| Compound | Space group | Case | Theory | Remark | Result |
|---|---|---|---|---|---|
| gas-phase reaction SiPh(OMe)3 + H2O → SiPh(OH)(OMe)2 + MeOH | - | - | transition-state theory on PBE0-D3(BJ) | not checked against measurements; the barrier from the reactants' complex may be much higher | log10(k_obs/s⁻¹) under pseudo-first-order conditions, 100 Pa co-reactant, 200 °C -8.9; log10(k_obs/s⁻¹) under pseudo-first-order conditions, 100 Pa co-reactant, 300 °C -7.1; log10(k_obs/s⁻¹) under pseudo-first-order conditions, 100 Pa co-reactant, 400 °C -5.8 |
| periclase (magnesium monoxide) | - | magnesium divacancy (V_Mg–V_Mg), ground-state structure at each charge state q | HSEsol | the pair may not be bound; the supercell may bias an open shell's anisotropy; not checked against measurements | (dE_f/dε_∥)_min over orientations, (001) biaxial strain, tension positive, q = -3, EF = E_VBM -157 meV/%; largest (most positive) strain derivative of the formation energy among defect orientations, (001) biaxial tension, charge state -3, Fermi level at the valence band maximum -145 meV/%; strain sensitivity of the defect formation energy under [110] uniaxial tensile stress, signed minimum over orientations (q = -3, Fermi level at VBM) -91 meV/%; strain coefficient of the formation energy (tension positive) for uniaxial loading along [110] with free lateral relaxation, most positive over orientations, charge -3, Fermi level at EV -43 meV/% |
| one neon atom on suspended defect-free monolayer 1H-MoSe2 | - | in its well within the opening | HSE06-D3(BJ) on r2SCAN+rVV10 geometries | - | computed electronic bandgap at the Gamma point (periodic sheet, 81 atoms) 1.23 eV |
| otherwise H-terminated Si(001)-(2×1) | - | reaction SiH2Cl2(g) → SiH2Cl* + Cl* (dissociative adsorption) at neighbouring atoms of two dimers in one row (bare Si and bare Si), slab model with a 2.36 nm² lateral cell | r2SCAN+rVV10 | this method missed its lab check on barriers | activation energy from the adsorbed state 0.35 eV; transition-state energy relative to the separated reactants -0.02 eV; reverse barrier 2.50 eV; ΔE‡_overall, largest rise from any state to a subsequent one 0.35 eV |
| W | Im-3m | in tension along [110], other stresses relaxed | DFT-PBEsol | past the first instability in r2SCAN | true stress in tension at 22.5% strain 51.7 GPa; true stress in tension at 25% strain 52.7 GPa; true stress in tension at 27.5% strain 53.2 GPa; true stress in tension at 30% strain 53.3 GPa; true stress in tension at 32.5% strain 52.8 GPa; true stress in tension at 35% strain 51.8 GPa |
| monoclinic InGaZnO4 (indium gallium zinc oxide) | P2/m | pair made of substitutional Mg on the Zn site and an O interstitial (Mg_Zn–O_i), cation-ordered phase, lowest-total-energy configuration at each defect charge | DFT-HSE06 | not checked against measurements | variation in defect formation energy with Fermi level at the top of the valence band, charge state -2, isotropic volume change of -1.5% 79 meV; variation in defect formation energy with Fermi level at the top of the valence band, charge state -2, isotropic volume change of +1.5% -91 meV; E_form(ε_biax = -2%) − E_form(ε_biax = 0), (001) plane, q = -2, EF = EV 513 meV; E_form(ε_biax = +2%) − E_form(ε_biax = 0), (001) plane, q = -2, EF = EV -592 meV; formation energy change ΔE_form at the VBM for defect charge -2 (uniaxial stress ∥ [100], -1% strain) 61 meV; formation energy change ΔE_form at the VBM for defect charge -2 (uniaxial stress ∥ [100], +1% strain) -64 meV |
| rock-salt MgO supercell with 4 of its 16 Mg atoms replaced by Be | - | single SQS, (001) film coherently strained to TiN, space group P1 | DFT-PBEsol | not checked against measurements | computed VBM–CBM gap 4.5 eV |
| isolated system of one neutral hydrogen atom and one neutral fluorine atom | - | lowest state found, referenced to the free atoms | scalar-relativistic LDA | not checked against measurements | E_int at R = 0.25 Å 149.6 eV; E_int at R = 0.3 Å 94.52 eV; E_int at R = 0.35 Å 59.76 eV; E_int at R = 0.4 Å 37.20 eV; E_int at R = 0.45 Å 22.26 eV; E_int at R = 0.5 Å 12.25 eV |
| reaction Ru(tmm)(CO)3(g) → Ru(s) + 2 C2H2(g) + 3 CO(g) + H2(g) | - | tmm: trimethylenemethane | r2SCAN+rVV10//rev-vdW-DF2 | this method missed its lab check, putting depositions too far uphill | electronic reaction energy ΔEr 7.49 eV; free energy of reaction, ΔGr, at 200 °C and a partial pressure of 1 bar for each gas 3.42 eV; free energy of reaction, ΔGr, at 300 °C and a partial pressure of 1 bar for each gas 2.68 eV; free energy of reaction, ΔGr, at 400 °C and a partial pressure of 1 bar for each gas 1.94 eV |
| the reaction Al(CH3)3I* → Al(CH3)2I* + CH3* on Cu(111) | - | - | harmonic transition-state theory on optB88-vdW//rev-vdW-DF2 | the same calculation in rev-vdW-DF2 missed its lab check on barriers; an adsorbate has partly split | log10 of the forward rate constant in s⁻¹ at 200 °C 3.3; log10 of the forward rate constant in s⁻¹ at 300 °C 4.8; log10 of the forward rate constant in s⁻¹ at 400 °C 5.8 |
| bare Ta(110) | - | ordered monolayer of the thiol C2H6S (R-SH → RS* + ½ H2, R = ethyl), 3.72 molecules per nm², 2 per cell | r2SCAN+rVV10 on rev-vdW-DF2 geometries | not checked against measurements | reaction energy per molecule relative to the uncoated surface and gas-phase molecules (negative = favorable) -3.28 eV; work function of the surface without the monolayer 5.01 eV |
| clean Rh(111) | - | surface Rh atom (bonded to 9 Rh, and to Br of the adsorbate; level with the adsorbate-free surface's top heavy atom; one of 3 alike) beside adsorbed atomic Br, 1.01 nm⁻² coverage | r2SCAN+rVV10 | - | shortest Rh–Rh bond length 2.62 angstrom; maximum bond distance r_max(Rh–Rh) 2.77 angstrom; bond length between surface Rh and adsorbate Br 2.53 angstrom |
| isolated system of one neutral calcium atom and one neutral rhenium atom | - | lowest electronic state found, positive when Re carries the partial positive charge | scalar-relativistic r2SCAN | - | dipole moment at a separation of 0.3 Å 1.67 D; dipole moment at a separation of 0.35 Å 1.81 D; dipole moment at a separation of 0.4 Å 1.54 D; dipole moment at a separation of 0.45 Å 0.85 D; dipole moment at a separation of 0.5 Å -0.20 D; dipole moment at a separation of 0.6 Å -1.12 D |
| one additional O atom incorporated in an amorphous Ta4N matrix | - | in one cell, at the highest saddle of the easiest endless path, with nearby atoms Ta 2.02, Ta 2.06, Ta 2.17, N 2.32, Ta 2.40 Å away | DFT-r2SCAN | a learned potential made the glass | AIM charge of O -1.28 e; estimated partial volume per O atom 6.2 Å³; maximum host-atom displacement d_max (found for tantalum) 0.43 angstrom |
| HfAl | Cmcm | Hf on Al's site paired with interstitial Al, lowest such form found | PBEsol + dilute-defect thermodynamics with r2SCAN vibrations | not checked against measurements | lg cd at thermal equilibrium, 400 °C, stoichiometric material, cd per lattice site -26.4; log₁₀ of the thermal-equilibrium defect concentration per lattice site at 400 °C for an 0.2 at.% Al excess -29.2; log₁₀ of the thermal-equilibrium defect concentration per lattice site at 400 °C for an 0.2 at.% Hf excess -23.5 |
| CH3C(CH3)O_ad → CH3CCH3_ad + O_ad on TiSi2(021) (C49 phase, Si termination, axes b > c > a) | - | - | optB88-vdW//rev-vdW-DF2 | the same calculation in rev-vdW-DF2 missed its lab check | TS energy vs. gas-phase reactant -1.06 eV |